Simulation summary

| Crystal | Space group | Functional | Result |
|---|---|---|---|
| FrOs₂O₆ | No. 227 | r²SCAN | states at the Fermi level per eV per atom of its element (Os 5d) 0.61; states at the Fermi level per eV per atom of its element (O 2p) 0.19 |
| LaNiAl | No. 62 | r²SCAN | nearest neighbours (Ni–Al) 2.45 Å; nearest neighbours (La–Ni) 2.72 Å |
| VSe₂ | No. 194 | r2SCAN+rVV10 | net moment 0.00 μB/atom |
| Mn₄Co₄GeSi₃ | No. 6 | r²SCAN | net moment 1.33 μB/atom |
| Sr2IO5 | C2 | r2SCAN shifted to the HSE06 gap | refractive index at long wavelengths 1.86; electronic permittivity 3.47; birefringence at long wavelengths 0.302; birefringence at 589 nm 1.640; onset of direct absorption at 1 per μm 1.93 eV; calculated onset above band gap 0.21 eV |
| Y₃RuCu₂ | No. 123 | r²SCAN | interband ε2 (0.5 eV) 58; interband ε2 (0.75 eV) 30; interband ε2 (1 eV) 25; interband ε2 (1.25 eV) 20; interband ε2 (1.5 eV) 16; interband ε2 (2 eV) 15 |
| K₄P₄O₁₂·2H₂O | No. 2 | r²SCAN | elastic constant (C44) 13.7 GPa; elastic constant (C55) 13.3 GPa; elastic constant (C66) 9.2 GPa; elastic constant (C14) 1.6 GPa; elastic constant (C15) 1.1 GPa; elastic constant (C16) 0.4 GPa |
| Ta5Nb4Rh | P4/mmm | r²SCAN | unscreened plasma energy of free electrons 6.01 eV; least unscreened plasma energy over polarisations 4.15 eV; lowest plasmon 21.65 eV; plasmonic quality −ε1/ε2 at 633 nm 0.59; sunlight absorbed by an opaque piece 32 %; daylight through a 10 nm film 27 % |